Simulation summary

## amorphous phase of InGaZnO₄ (3 K/ps quench), In atom (bonded to 5 O; 2.79 Å from the defect) at an O vacancy holding one H (charge +1; as H on metal; the missing O was bonded to 2 In, 1 Ga and 1 Zn; nearest metals In at 2.1 Å, Zn at 2.2 Å, Ga at 2.2 Å, In at 2.8 Å and Ga at 3.3 Å)
HSE06 on r²SCAN geometries results
remark: such values missed their lab check, which had only other elements; a learned potential made the glass; includes a lasting rearrangement of the glass
¹¹⁵In NMR quadrupolar coupling parameter C_Q: -328 MHz